Ge substituting for Ga near the a-SiO$_2$/a-InGaZnO$_4$ interface, 2.5 Å into the a-InGaZnO$_4$ from interface 1; TASK (remark: one site in one model; shallow levels aren't counted); charge state stable throughout the band gap of amorphous InGaZnO$_4$ 1 e
Ga$_2$O$_3$ in the amorphous state, Ga atom (bonded to 4 O at 1.84 to 1.87 Å), quenched, defect-free, sample ID 1; LAK on r2SCAN geometries (remark: such values missed their lab check; a learned potential made the glass; the sign means little, as η is near 1); quadrupole interaction constant C_Q of the ⁷¹Ga nucleus 13.1 MHz